Compound & System & Functional & Remark & Result \\
\hline
an extra Li atom in amorphous Cu50Zr50 & relaxed from the largest voids, mean over sites & r²SCAN & a learned potential made the glass & Bader effective charge of Li at the easiest hop's saddle, positive for electron loss 0.81 e; volume assigned to lithium by Bader partitioning at the transition state of the lowest-activation-energy hop 3.0 Å3; magnetic moment of Li at the saddle point of the lowest-barrier hop 0 μB; nearest-neighbour distance of Li at the saddle point of the lowest-barrier hop 2.26 Å \\
lithium interstitial in amorphous Hf41Si11N48 & relaxation started from the biggest holes in the network, averaged over sites & r²SCAN & a learned potential made the glass & net atomic charge of Li at its resting site from Bader analysis 0.87 e; Li Bader volume at the local minimum 3.4 Å3; magnetic moment of Li at its equilibrium site 0 μB; nearest-neighbor distance of Li in the relaxed structure 1.99 Å \\